DFT results

BEEF-vdW on rescaled rev-vdW-DF2 geometries run on substitutional Pt at a top-layer Al site of the Al/Rh-terminated RhAl(110) surface (remark: the same calculation in rev-vdW-DF2 missed its lab check on pure metals) finished: substitution energy E_sub (Pt on the Al site, elemental solid reference states) = 1.72 eV, solute segregation energy (zero at the corresponding site 4.3 Å deep, negative where this site is more stable) = -0.90 eV
RPBE on rescaled rev-vdW-DF2 geometries run on As substituting for one Ni atom at a depth of 0.7 Å in Si-terminated NiSi₂(111), As displaced from the lattice site after relaxation (remark: the same calculation in rev-vdW-DF2 missed its lab check on pure metals) finished: reaction energy for substituting As for Ni, consuming AsH₃(g) and releasing 3/2 H₂(g) and ferromagnetic Ni(s) = 0.82 eV, solute segregation energy (zero at the corresponding site 3.8 Å deep, negative where this site is more stable) = -2.80 eV
RPBE on rescaled rev-vdW-DF2 geometries run on Ru in place of one Al atom 5.5 Å below the Al-terminated γ-TiAl(110) surface, indices of the four-atom cell (remark: the same calculation in rev-vdW-DF2 missed its lab check on pure metals) finished: substitution energy E_sub (Ru on the Al site, elemental solid reference states) = -0.20 eV
r2SCAN+rVV10 on rescaled rev-vdW-DF2 geometries run on Pt in place of one Ir atom 0.3 Å below the Al/Ir-terminated IrAl(110) surface (remark: the same calculation in rev-vdW-DF2 missed its lab check on pure metals) finished: substitution energy E_sub (Pt on the Ir site, elemental solid reference states) = -0.64 eV, solute segregation energy (zero at the corresponding site 4.4 Å deep, negative where this site is more stable) = -0.94 eV
RPBE on rescaled rev-vdW-DF2 geometries run on O in place of one Si atom in the top plane of the Si/Ti-terminated C54-TiSi2(131) surface, lattice parameters a < b < c, O moves off the lattice site on relaxation (remark: the same calculation in rev-vdW-DF2 missed its lab check on pure metals) finished: reaction energy for substituting O for Si, consuming H₂O(g) and releasing H₂(g) and Si(s) = -1.08 eV, solute segregation energy (zero at the corresponding site 4.6 Å deep, negative where this site is more stable) = -3.21 eV
rev-vdW-DF2 run on Sb substituting for one Nb atom at a depth of 0.7 Å in Si-terminated NbSi₂(101̄2), Sb displaced from the lattice site after relaxation (remark: this method missed its lab check on pure metals) finished: formation energy of substitutional Sb at the Nb site relative to SbH₃(g) − 3/2 H₂(g) and Nb(s) = -0.06 eV
r2SCAN+rVV10 on rescaled rev-vdW-DF2 geometries run on Rh in place of one Ni atom 4.0 Å below the Ni/Si-terminated NiSi(111) surface, axes b < a < c (remark: the same calculation in rev-vdW-DF2 missed its lab check on pure metals) finished: reaction energy for substituting Rh for Ni, consuming solid Rh and forming ferromagnetic solid Ni = -0.52 eV
rev-vdW-DF2 run on As substituting for one Ti atom at a depth of 1.3 Å in Al-terminated Al₃Ti(110), As displaced from the lattice site after relaxation (remark: this method missed its lab check on pure metals) finished: formation energy of substitutional As at the Ti site relative to AsH₃(g) − 3/2 H₂(g) and Ti(s) = 0.80 eV, solute segregation energy (zero at the corresponding site 4.0 Å deep, negative where this site is more stable) = -0.07 eV
rev-vdW-DF2 run on Zn in place of one Al atom 4.2 Å below the Al/Ni-terminated NiAl(110) surface (remark: this method missed its lab check on pure metals) finished: substitution energy E_sub (Zn on the Al site, elemental solid reference states) = 0.77 eV
RPBE on rescaled rev-vdW-DF2 geometries run on In filling a single Ni vacancy 4.4 Å beneath the δ-Ni₂Si(100) surface with Ni termination, b < a < c setting (remark: the same calculation in rev-vdW-DF2 missed its lab check on pure metals; the clean slab may be magnetic) finished: reaction energy for substituting In for Ni, consuming InH₃(g) and releasing 3/2 H₂(g) and ferromagnetic Ni(s) = 0.87 eV
BEEF-vdW on rescaled rev-vdW-DF2 geometries run on Cl substituting for one Mo atom at a depth of 5.0 Å in Si-terminated tetragonal MoSi₂(112), Cl displaced from the lattice site after relaxation (remark: the same calculation in rev-vdW-DF2 missed its lab check on pure metals) finished: E_f(Cl_Mo) vs. HCl(g) − 0.5 H₂(g) and solid Mo = 6.91 eV
r2SCAN+rVV10 on rescaled rev-vdW-DF2 geometries run on CsCl-type RuSi(110) slab with one Ti-for-Si substitution 4.2 Å below its Ru/Si-terminated surface (remark: the same calculation in rev-vdW-DF2 missed its lab check on pure metals) finished: substitution energy E_sub (Ti on the Si site, elemental solid reference states) = -1.09 eV
BEEF-vdW on rescaled rev-vdW-DF2 geometries run on Pd in place of one Al atom 4.9 Å below the Al/Sc-terminated Al3Sc(111) surface (remark: the same calculation in rev-vdW-DF2 missed its lab check on pure metals) finished: substitution energy E_sub (Pd on the Al site, elemental solid reference states) = -0.83 eV
BEEF-vdW on rescaled rev-vdW-DF2 geometries run on Mg-doped Rh(110) (one substitutional dopant, site 4.0 Å below the surface) (remark: the same calculation in rev-vdW-DF2 missed its lab check on pure metals) finished: substitution energy E_sub (Mg on the Rh site, elemental solid reference states) = -0.94 eV, solute segregation energy (zero at the corresponding site 5.2 Å deep, negative where this site is more stable) = -0.06 eV
RPBE on rescaled rev-vdW-DF2 geometries run on substitutional P at a lattice site 0.7 Å below the stepped Ir(211) surface (remark: the same calculation in rev-vdW-DF2 missed its lab check on pure metals) finished: formation energy of substitutional P at the Ir site relative to PH₃(g) − 3/2 H₂(g) and Ir(s) = -0.34 eV, solute segregation energy (zero at the corresponding site 4.6 Å deep, negative where this site is more stable) = -1.85 eV
r2SCAN+rVV10 on rescaled rev-vdW-DF2 geometries run on copper incorporated at one Si lattice site 0.4 Å beneath the TaSi₂(101̄2) surface (Si-terminated) (remark: the same calculation in rev-vdW-DF2 missed its lab check on pure metals) finished: substitution energy E_sub (Cu on the Si site, elemental solid reference states) = 1.38 eV, solute segregation energy (zero at the corresponding site 4.2 Å deep, negative where this site is more stable) = 0.02 eV
rev-vdW-DF2 run on Si in place of one Mo atom 1.4 Å below the Mo(100) surface (remark: this method missed its lab check on pure metals) finished: substitution energy E_sub (Si on the Mo site, elemental solid reference states) = -0.19 eV, solute segregation energy (zero at the corresponding site 4.6 Å deep, negative where this site is more stable) = -0.12 eV
rev-vdW-DF2 run on fluorine incorporated at one Al lattice site 5.8 Å beneath the RuAl(100) surface (Al-terminated) (remark: this method missed its lab check on pure metals) finished: E_f(F_Al) vs. HF(g) − 0.5 H₂(g) and solid Al = 5.73 eV
rev-vdW-DF2 run on S substituting for one W atom at a depth of 5.1 Å in Si-terminated tetragonal WSi₂(112), S displaced from the lattice site after relaxation (remark: this method missed its lab check on pure metals) finished: reaction energy for substituting S for W, consuming H₂S(g) and releasing H₂(g) and W(s) = 3.94 eV
r²SCAN run on Mo_Ru in a-Ru₈₀P₂₀, site average (remark: not checked against measurements; a learned potential made the glass) finished: substitution energy with bulk Mo and bulk Ru as reference states = -0.45 eV
RPBE on rescaled rev-vdW-DF2 geometries run on Mo-doped Ru(101̄0) (one substitutional dopant, site 3.0 Å below the surface) (remark: the same calculation in rev-vdW-DF2 missed its lab check on pure metals) finished: substitution energy E_sub (Mo on the Ru site, elemental solid reference states) = -0.44 eV, solute segregation energy (zero at the corresponding site 4.6 Å deep, negative where this site is more stable) = -0.19 eV
r2SCAN+rVV10 on rescaled rev-vdW-DF2 geometries run on Ge in place of one Ir atom 3.5 Å below the Si-terminated IrSi(011) surface, axes b < a < c (remark: the same calculation in rev-vdW-DF2 missed its lab check on pure metals; a whole plane shifted sideways, so it may depend on the slab's size) finished: substitution energy E_sub (Ge on the Ir site, elemental solid reference states) = 1.96 eV
RPBE on rescaled rev-vdW-DF2 geometries run on arsenic incorporated at one Sc lattice site 4.8 Å beneath the ScSi(010) surface (Sc-terminated), axes c < a < b (remark: the same calculation in rev-vdW-DF2 missed its lab check on pure metals) finished: formation energy of substitutional As at the Sc site relative to AsH₃(g) − 3/2 H₂(g) and Sc(s) = 2.48 eV
r²SCAN run on Sn on W's site in amorphous W4N, mean over sites (remark: not checked against measurements; a learned potential made the glass) finished: substitution energy with bulk Sn and bulk W as reference states = 1.05 eV
r2SCAN+rVV10 on rescaled rev-vdW-DF2 geometries run on In in place of one Si atom in the top plane of the Si-terminated CoSi2(111) surface (remark: the same calculation in rev-vdW-DF2 missed its lab check on pure metals; the thin clean slab is slightly more stable with its upper planes slid) finished: formation energy of substitutional In at the Si site relative to InH₃(g) − 3/2 H₂(g) and Si(s) = -1.65 eV, solute segregation energy (zero at the corresponding site 6.1 Å deep, negative where this site is more stable) = -1.73 eV
rev-vdW-DF2 run on Ge substituting for one Ta atom at a depth of 4.0 Å in Al-terminated Al₃Ta(110), Ge displaced from the lattice site after relaxation (remark: this method missed its lab check on pure metals) finished: substitution energy E_sub (Ge on the Ta site, elemental solid reference states) = 2.19 eV
BEEF-vdW on rescaled rev-vdW-DF2 geometries run on one Ga atom filling a single Si vacancy 3.0 Å beneath the Co/Si-terminated (100) facet of CoSi (remark: the same calculation in rev-vdW-DF2 missed its lab check on pure metals; the clean slab may be magnetic) finished: formation energy of substitutional Ga at the Si site relative to GaH₃(g) − 3/2 H₂(g) and Si(s) = -0.55 eV
PBEsol on r2SCAN geometries run on Pd_W in a-W₂N, site average (remark: not checked against measurements; a learned potential made the glass) finished: substitution energy with bulk Pd and bulk W as reference states = -0.03 eV
rev-vdW-DF2 run on zinc incorporated at one Si lattice site 1.9 Å beneath the PtSi(011) surface (Si-terminated), b < a < c setting (remark: this method missed its lab check on pure metals) finished: substitution energy E_sub (Zn on the Si site, elemental solid reference states) = 0.35 eV, solute segregation energy (zero at the corresponding site 5.1 Å deep, negative where this site is more stable) = 0.44 eV
RPBE on rescaled rev-vdW-DF2 geometries run on O in place of one Si atom 5.6 Å below the Si-terminated ZrSi2(021) surface, axes c < a < b (remark: the same calculation in rev-vdW-DF2 missed its lab check on pure metals) finished: reaction energy for substituting O for Si, consuming H₂O(g) and releasing H₂(g) and Si(s) = 1.62 eV
PBEsol on r2SCAN geometries run on Sn on Ta's site in amorphous Ru50Ta50, mean over sites (remark: not checked against measurements; a learned potential made the glass; only 2 sites gave a value) finished: substitution energy with bulk Sn and bulk Ta as reference states = 0.49 eV
RPBE on rescaled rev-vdW-DF2 geometries run on one antimony atom replacing aluminum in the uppermost plane of the aluminum-terminated (001) face of theta-CuAl₂ (remark: the same calculation in rev-vdW-DF2 missed its lab check on pure metals) finished: formation energy of substitutional Sb at the Al site relative to SbH₃(g) − 3/2 H₂(g) and Al(s) = -1.36 eV, solute segregation energy (zero at the corresponding site 4.7 Å deep, negative where this site is more stable) = -1.28 eV